WV2 (P-3m1) | HSEsol | density of states within about 0.2 eV of the Fermi energy: 0.959 states/eV per atom | mean Fermi velocity ⟨v_F⟩: 3.949 10⁵ m/s
Y2IrSi2 (P4/mbm) | hybrid DFT (HSE06) | density of states within about 0.2 eV of the Fermi energy: 0.399 states/eV per atom
SnAg3, (0001)-oriented slab, about 7 Å thick, with Bi for the outermost Sn | DFT-LDA (remark: doubtful) | density of states within about 0.2 eV of the Fermi energy: 0.324 states/eV per atom
RuHf2(110) surface (P4/mmm), 9.1 Å film | HISS | density of states within about 0.2 eV of the Fermi energy: 0.532 states/eV per atom
TiZr4N5(110) surface (I4/m), 5.0 Å film | DFT (r2SCAN) | density of states within about 0.2 eV of the Fermi energy: 0.430 states/eV per atom
AlAu6Pd2, (100)-oriented slab, about 14 Å thick (on the ordered crystal's own axes), with Ag for the outermost Au | hybrid DFT (HSE06) | density of states within about 0.2 eV of the Fermi energy: 0.267 states/eV per atom
Cu2AgLa8(010) surface (C2/m), 7.7 Å film | r2SCAN+SOC | density of states within about 0.2 eV of the Fermi energy: 1.254 states/eV per atom
Mg3Ni2In2 (R-3m) | DFT (PBEsol) | density of states within about 0.2 eV of the Fermi energy: 0.329 states/eV per atom | G_H: 31.70 GPa | Young's modulus (Voigt–Reuss–Hill average): 83.52 GPa | C11: 142.2 GPa | C12: 93.37 GPa | C13: 31.66 GPa